{"formula": "clean TiN(100) surface", "case": "MoO2Cl2 adsorbed on a full inhibitor layer of diethyl sulfide (bound by Et2S → C2H5S* + C2H5*; 2.2 per nm²), cell footprint 1.78 nm²", "xc": "optB88-vdW//r2SCAN+rVV10", "remark": "not checked against measurements", "adsorption energy for molecular (undissociated) adsorption, negative if favourable [eV]": -2.77}
{"formula": "the gas-phase protolysis Co(acac)2 + HCl → Co(acac)Cl + Hacac", "case": "Hacac: acetylacetone (enol), acac: acetylacetonate", "xc": "ωB97X-D3(BJ)", "Co–Cl internuclear separation for the new bond in the first-listed product [angstrom]": 2.14, "Mayer bond order of the new Co-Cl bond in the first product": 1.01, "Hirshfeld partial charge on the Co atom of the first product [e]": 0.42, "d(H–O) of the new bond in the second product [angstrom]": 1.01, "BO_Mayer(H–O) of the new bond in product 2": 0.86}
{"formula": "amorphous multicomponent oxide with In, Ga and Zn cations in a mole ratio of 2:1:2", "case": "O atom (neighbours Zn at 1.95 Å (which has 4 O), In at 2.17 Å (5 O), In at 2.23 Å (6 O), In at 2.23 Å (4 O); 3.13 Å from the defect) at an O vacancy holding one H (charge 0; as H on metal; the missing O was bonded to 2 In and 1 Zn; nearest metals Zn at 1.8 Å, In at 2.1 Å, In at 2.4 Å, Zn at 2.9 Å and Ga at 3.6 Å)", "xc": "DFT (r2SCAN)", "remark": "a learned potential made the glass; this form is never the stable one in HSE06", "s-projected atomic spin population (PAW sphere) [electrons]": 0.005, "p component of the local spin magnetization in the PAW sphere [electrons]": 0.061}
{"formula": "the gas-phase reaction SiCl3(CH2CH2CH3) + B(OH)(OSiH3)2 → SiCl2(CH2CH2CH3)(OB(OSiH3)2) + HCl", "case": "second reactant: a molecular model of boron's hydroxyl; surface modeled: silica", "xc": "transition-state theory with Eckart tunneling on ωB97M-V//ωB97X-D3(BJ)", "remark": "not checked against measurements; part of the path wasn't followed, so the barrier may be higher", "log10 of the per-collision reaction probability at 100 °C in the high-pressure limit": -19.9, "log10 of the per-collision reaction probability at 200 °C in the high-pressure limit": -17.1, "log10 of the per-collision reaction probability at 300 °C in the high-pressure limit": -15.4, "log10 of the per-collision reaction probability at 400 °C in the high-pressure limit": -14.1}
{"formula": "PdAl", "sg": "P2₁3, cubic", "case": "native Pd interstitial (Pdᵢ), most stable open-site configuration found, dumbbells excluded", "xc": "r2SCAN + dilute-defect thermodynamics with r2SCAN vibrations", "remark": "not checked against measurements", "log10 of the equilibrium defect concentration per lattice site at 400 °C in the stoichiometric crystal": -22.5, "log10 of the equilibrium defect site fraction (per lattice site) at 400 °C, 0.2 at.% Al excess": -26.6, "log10 of the equilibrium defect site fraction (per lattice site) at 400 °C, 0.2 at.% Pd excess": -18.4}
{"formula": "Langmuir–Hinshelwood reaction O* + H₂O* → 2 OH* on Ni(111)", "xc": "RPBE//rev-vdW-DF2", "remark": "not checked against measurements", "ΔE of reaction with adsorbates at infinite separation [eV]": 0.01}
{"formula": "OH on a-Si₃N₄ with 4.3 NH₂ and 4.3 NH per nm²", "case": "intact molecule, surface coverage 0.86 nm^-2", "xc": "ωB97M-V//r2SCAN+rVV10", "remark": "not checked against measurements; one small patch, and a learned potential made the glass; the surface is metastable, as it has a lower form; a bond of the surface opens", "adsorption energy E_ads (negative = exothermic) [eV]": -2.56}
{"formula": "surface step SiH₃OC(CH₃)(CHC(CH₃)(O))* → acac* + SiH₃* on the Co/Si-terminated CoSi(100) surface", "case": "acac: acetylacetonate", "xc": "RPBE//rev-vdW-DF2", "remark": "a lower, chelated state may have been missed; it probably has a faster way to split", "barrier height from the adsorbed reactant to the transition state [eV]": 1.10}